Simulation summary

r²SCAN+U gives O11UW3 in Pmma a ⟨V_Bader⟩(U) of 15.0 Å^3, a ⟨V_Bader⟩(W) of 9.0 Å^3 and a ⟨V_Bader⟩(O) of 14.4 Å^3.

r2SCAN predicts that ErK3O6Sb2 in P-3m1 has a ⟨V_Bader⟩(K) of 19.2 Å^3, a ⟨V_Bader⟩(Er) of 12.6 Å^3, a ⟨V_Bader⟩(Sb) of 26.1 Å^3 and a ⟨V_Bader⟩(O) of 16.5 Å^3.

r2SCAN gives Nb4Ta3Ti4 in C2/m an enthalpy of formation of 0.04 eV per atom.

r2SCAN gives CLa2S in R-3m a plasma frequency of 0.56 eV, an RMS Fermi velocity of 2.23 ×10⁵ m/s, a ρ0 × λ of 389 ×10⁻¹⁶ Ω m², an ωp,min of 0.54 eV, a largest principal plasma frequency of 0.57 eV and a best-axis ρλ of 376 ×10⁻¹⁶ Ω m².

r2SCAN predicts that Ca2Ge3Ir4Sb in P-4m2 has a color coordinate L* of 79, a CIELAB a* (+ red, − green) of 0.00, a color parameter b* of 10 and a C*ab of 10.

r²SCAN shifted to the HSE06 gap predicts that C2O6RbSc in C2/c has an index of refraction at 589 nm for light polarized 27° from the c-axis of 1.59, an index of refraction along b at a wavelength of 589 nm of 1.69 and a refractive index at 589 nm in a direction 47° from the a axis of 1.73.

r2SCAN gives CaGaSi in P6_3/mmc a nearest-neighbour bond length d(Ga–Si) of 2.37 Å, a nearest-neighbour bond length d(Ca–Ga) of 3.10 Å and a nearest-neighbour bond length d(Ca–Si) of 3.14 Å.

r2SCAN predicts that CPdZr2 in Cmcm has a 400–700 nm absorption cross section per volume of a sphere in water in the small-particle limit of 15 μm²/μm³ and a 700–1350 nm absorption cross section per volume of a sphere in water in the small-particle limit of 5.9 μm²/μm³.